Task: estimate the ωB97M-V//PBE0-D3(BJ) result for the gas-phase reaction Ti(C5Me5)(OMe)3 + HF → Ti(C5Me5)F(OMe)2 + MeOH (remark: not checked against measurements; the reactants first form a complex; the barrier from the reactants' complex may be much higher).
Answer: activation enthalpy at 298 K (one step, from separated reactants) -28.1 kJ/mol, Gibbs energy of activation at 298 K and 1 bar (one step, from separated reactants) 22 kJ/mol, Gibbs energy of activation at 500 K and 1 bar (one step, from separated reactants) 55 kJ/mol and Gibbs energy of activation at 700 K and 1 bar (one step, from separated reactants) 87 kJ/mol

Task: estimate the RPBE//PBE0-D3(BJ) result for the gas-phase reaction Ti(N(CH3)2)4 → Ti(CH3NCH2)(N(CH3)2)2 + HN(CH3)2 (remark: the same calculation in ωB97M-V missed its lab check on main-group barriers; the saddle lies below the separated products).
Answer: activation enthalpy at 298 K (one step) 136.9 kJ/mol

Task: estimate the CCSD(T)//PBE0-D3(BJ) result for the gas-phase reaction As(OMe)3 + NH3 → As(NH2)(OMe)2 + MeOH (remark: not checked against measurements; the barrier from the reactants' complex may be much higher).
Answer: activation enthalpy at 298 K (one step, from separated reactants) 133.2 kJ/mol

Q: What does r2SCAN-D4//ωB97X-D3(BJ) give for the gas-phase oxidative addition Rh(C2H4)(acac) + SiH2Cl2 → Rh(SiH2Cl)(C2H4)(acac)Cl (acac: acetylacetonate) (remark: the same calculation in ωB97M-V missed its lab check on activation energies)?
A: The activation enthalpy at 298 K (from separated reactants, singlet path) is -103.2 kJ/mol.

Task: estimate the PBE0-D3(BJ)//ωB97X-D3(BJ) result for the gas-phase abstraction Ru(Me-amd)2(CO)2 + H → Ru(CH3NC(CH2)NCH3)(Me-amd)(CO)2 + H2 (Me-amd: N,N'-dimethylacetamidinate) (remark: the same calculation in ωB97M-V missed its lab check on activation energies).
Answer: activation enthalpy at 298 K (from separated reactants, doublet path) 16.3 kJ/mol

Task: estimate the r2SCAN-D4//PBE0-D3(BJ) result for the gas-phase reaction Sc(OMe)3 → ScH(OMe)2 + HCHO (remark: not checked against measurements; the saddle lies below the separated products).
Answer: activation enthalpy at 298 K (one step) 188.0 kJ/mol

Task: estimate the r2SCAN-D4//ωB97X-D3(BJ) result for vapor-phase SiCl2 insertion into a bond of SiH2Cl2 producing SiH2ClSiCl3 (remark: the same calculation in ωB97M-V missed its lab check on activation energies).
Answer: activation enthalpy at 298 K (from separated reactants, singlet path) 18.3 kJ/mol

Q: What does PBE0-D3(BJ)//ωB97X-D3(BJ) give for the gas-phase reaction MoCl5 + Si(OCH3)(OSiH3)3 → Mo(CH3O)Cl4 + SiCl(OSiH3)3 (second reactant: a molecular model of a methoxy group; surface modeled: silica) (remark: not checked against measurements)?
A: The activation enthalpy at 298 K (from separated reactants, doublet path) is 27.2 kJ/mol.

Q: What does PBE0-D3(BJ)//ωB97X-D3(BJ) give for the gas-phase abstraction reaction of AlH(CH3)2 with NH2 to give AlH(CH2)(CH3) and NH3 (remark: the same calculation in ωB97M-V missed its lab check on activation energies; the saddle lies below the separated products)?
A: The activation enthalpy at 298 K (from separated reactants, doublet path) is -47.7 kJ/mol.

Q: What does ωB97M-V//ωB97X-D3(BJ) give for the gas-phase abstraction Hf(N(CH3)2)4 + H → Hf(CH3NCH2)(N(CH3)2)3 + H2 (remark: this method missed its lab check on activation energies)?
A: The activation enthalpy at 298 K (from separated reactants, doublet path) is 10.3 kJ/mol.

Task: estimate the CCSD(T)//PBE0-D3(BJ) result for the gas-phase reaction Ru(EtCp)(dmpd) + NH3 → Ru(EtCp)(NH2) + Hdmpd (dmpd: 2,4-dimethylpentadienyl) (remark: not checked against measurements; the saddle lies below the separated products; the barrier from the reactants' complex may be much higher).
Answer: activation enthalpy at 298 K (one step, from separated reactants) 106.5 kJ/mol

Q: What does CCSD(T)//PBE0-D3(BJ) give for the gas-phase reaction MoO2Br2 + H2 → MoO2HBr + HBr (remark: not checked against measurements)?
A: The activation enthalpy at 298 K (one step, from separated reactants) is 149.6 kJ/mol.

Q: What does ωB97M-V//PBE0-D3(BJ) give for the gas-phase reaction Sn(tBu)Cl3 → SnHCl3 + Me2C=CH2 (remark: not checked against measurements)?
A: The activation enthalpy at 298 K (one step) is 317.2 kJ/mol, the Gibbs energy of activation at 298 K and 1 bar (one step) is 317 kJ/mol, the Gibbs energy of activation at 500 K and 1 bar (one step) is 317 kJ/mol and the Gibbs energy of activation at 700 K and 1 bar (one step) is 316 kJ/mol.

Q: What does r2SCAN-D4//ωB97X-D3(BJ) give for the gas-phase protolysis Ni(CH2CHCH2)Cp + HI → NiCpI + CH3CHCH2 (remark: the same calculation in ωB97M-V missed its lab check on activation energies)?
A: The activation enthalpy at 298 K (from separated reactants, triplet path) is 85.7 kJ/mol.

Task: estimate the r2SCAN-D4//PBE0-D3(BJ) result for the gas-phase reaction AlH2Cl → AlH + HCl (remark: not checked against measurements; the saddle lies below the separated products).
Answer: activation enthalpy at 298 K (one step) 282.6 kJ/mol

Q: What does CCSD(T)//PBE0-D3(BJ) give for the gas-phase reaction SiH2(NHtBu)2 + NH3 → SiH(NH2)(NHtBu)2 + H2 (remark: not checked against measurements; the barrier from the reactants' complex may be much higher)?
A: The activation enthalpy at 298 K (one step, from separated reactants) is 140.6 kJ/mol.

Q: What does RPBE//PBE0-D3(BJ) give for the gas-phase reaction AlH(CH3)2 → Al(CH2)(CH3) + H2 (remark: the same calculation in ωB97M-V missed its lab check on main-group barriers)?
A: The activation enthalpy at 298 K (one step) is 260.3 kJ/mol.

Q: What does ωB97M-V//PBE0-D3(BJ) give for the gas-phase reaction Nb(NtBu)(NEt2)3 + NH3 → Nb(NtBu)(NH2)(NEt2)2 + HNEt2 (remark: not checked against measurements; the barrier from the reactants' complex may be much higher)?
A: The activation enthalpy at 298 K (one step, from separated reactants) is 32.5 kJ/mol, the Gibbs energy of activation at 298 K and 1 bar (one step, from separated reactants) is 86 kJ/mol, the Gibbs energy of activation at 500 K and 1 bar (one step, from separated reactants) is 120 kJ/mol and the Gibbs energy of activation at 700 K and 1 bar (one step, from separated reactants) is 153 kJ/mol.

Task: estimate the CCSD(T)//PBE0-D3(BJ) result for the gas-phase reaction SeH(NEt2) → Se + HNEt2 (remark: not checked against measurements; the products need a change of spin).
Answer: activation enthalpy at 298 K (one step) 132.1 kJ/mol

Q: What does PBE0-D3(BJ)//ωB97X-D3(BJ) give for the reaction of AlH(CH3)2 with H2O2 to form Al(CH3)2(OOH) and H2 in the gas phase (remark: the same calculation in ωB97M-V missed its lab check on activation energies)?
A: The activation enthalpy at 298 K (from separated reactants, singlet path) is -30.4 kJ/mol.

Q: What does PBE0-D3(BJ) give for the gas-phase reaction SiMe3(OiPr) → SiMe3(OH) + propene (remark: not checked against measurements)?
A: The activation enthalpy at 298 K (one step) is 251.9 kJ/mol and the activation entropy at 298 K and 1 bar (one step) is 11 J/(mol K).

Task: estimate the ωB97M-V//PBE0-D3(BJ) result for the gas-phase reaction SiH2F2 → SiF2 + H2 (remark: this method missed its lab check on main-group barriers).
Answer: activation enthalpy at 298 K (one step) 355.5 kJ/mol

Task: estimate the r2SCAN-D4//ωB97X-D3(BJ) result for the oxidative addition Co(CO)2(NO)(g) + CH3CH2I(g) → Co(C2H5)I(CO)2(NO)(g) (remark: the same calculation in ωB97M-V missed its lab check on activation energies; spin-contaminated; backside and radical paths weren't searched).
Answer: activation enthalpy at 298 K (from separated reactants, singlet path) 29.1 kJ/mol

Task: estimate the ωB97M(2)//PBE0-D3(BJ) result for the gas-phase reaction VEt4 + NH3 → VEt3(NH2) + C2H6 (remark: not checked against measurements; the barrier from the reactants' complex may be much higher).
Answer: activation enthalpy at 298 K (one step, from separated reactants) 64.8 kJ/mol

Task: estimate the r2SCAN-D4//PBE0-D3(BJ) result for the gas-phase reaction SbH2(NH2) → SbH + NH3 (remark: not checked against measurements; the products need a change of spin).
Answer: activation enthalpy at 298 K (one step) 176.7 kJ/mol

Task: estimate the r2SCAN-D4//PBE0-D3(BJ) result for the gas-phase reaction B(NHMe)3 → BH(NHMe)2 + HN=CH2 (remark: not checked against measurements).
Answer: activation enthalpy at 298 K (one step) 309.7 kJ/mol

Task: estimate the r2SCAN-D4//PBE0-D3(BJ) result for the gas-phase reaction Ga(Me-amd)3 + H2O → Ga(OH)(Me-amd)2 + HMe-amd (Me-amd: N,N'-dimethylacetamidinato) (remark: not checked against measurements; the saddle lies below the separated products; the reactants first form a complex; the barrier from the reactants' complex may be much higher).
Answer: activation enthalpy at 298 K (one step, from separated reactants) -59.7 kJ/mol

Q: What does ωB97M-V//PBE0-D3(BJ) give for the gas-phase reaction ZnH(NEt2) → ZnH2 + EtN=CHMe (remark: not checked against measurements)?
A: The activation enthalpy at 298 K (one step) is 166.4 kJ/mol, the Gibbs energy of activation at 298 K and 1 bar (one step) is 165 kJ/mol, the Gibbs energy of activation at 500 K and 1 bar (one step) is 163 kJ/mol and the Gibbs energy of activation at 700 K and 1 bar (one step) is 161 kJ/mol.

Q: What does ωB97M-V//ωB97X-D3(BJ) give for the gas-phase ligand exchange via proton transfer Rh(CH2CHCH2)3 + (CH3)3CNH2 → Rh((CH3)3CNH)(CH2CHCH2)2 + CH3CHCH2 (remark: this method missed its lab check on activation energies)?
A: The activation enthalpy at 298 K (from separated reactants, singlet path) is 87.9 kJ/mol.

Q: What does PW6B95-D3(BJ)//ωB97X-D3(BJ) give for the gas-phase ligand exchange SiHCl3 + Al(N(CH3)2)3 → SiHCl2N(CH3)2 + Al(N(CH3)2)2Cl (remark: not checked against measurements)?
A: The activation enthalpy at 298 K (from separated reactants, singlet path) is -18.2 kJ/mol.

Task: estimate the PBE0-D3(BJ)//ωB97X-D3(BJ) result for the gas-phase ligand exchange InCp + Al(CH3)3 → In(CH3) + Al(CH3)2Cp (remark: not checked against measurements; the saddle lies below the separated products; a lower saddle may exist).
Answer: activation enthalpy at 298 K (from separated reactants, singlet path) 83.2 kJ/mol

Task: estimate the PBE0-D3(BJ)//ωB97X-D3(BJ) result for the gas-phase abstraction reaction of SiBr4 with SiH3 to give SiBr3 and SiH3Br (remark: the same calculation in ωB97M-V missed its lab check on activation energies).
Answer: activation enthalpy at 298 K (from separated reactants, doublet path) 15.4 kJ/mol